compound, space group, system, functional, remark, result
trigonal Ni5AgIn9, P31m, (0001) in-plane biaxial strain of -1%, r²SCAN, doubtful, elastic strain energy 2.321 meV/atom
Y2Pb, P4/nmm, on the lattice of Y2Sb, r²SCAN, -, density of electronic states g(E) within roughly 0.2 eV on either side of the Fermi level 0.513 states/eV per atom; G_VRH 42.13 GPa; modulus of elasticity (Hill average) 105.2 GPa; C11 105.9 GPa; C12 54.49 GPa; C13 38.22 GPa
PSF3, Pmn21, at 2 GPa, HSE06+BSE, -, binding energy of the first direct exciton 2.167 eV; optical gap (lowest bright exciton) 4.139 eV; refractive index at λ = 589 nm from the Bethe–Salpeter equation 1.670
PbI2, -, "two-dimensional crystal, biaxial strain ε∥ = +0.5%", rSCAN, -, ionization potential (IP) 6.75 eV
SiGeS4, I-4, -, GLLB-SC, -, calculated energy gap 4.25 eV
cubic CoPt7, Fm-3m, ISPIN = 1, GGA-PBEsol, -, cell volume per atom 14.5 A^3/atom
Sn4Hg2S3Te3, Pm, at 2 GPa, r²SCAN+rVV10, -, directionally averaged hole effective mass (harmonic mean) 0.370 mₑ
WTi2S2Se4, P3m1, -, r²SCAN+D3(BJ), -, cell volume per atom 21.1 A^3/atom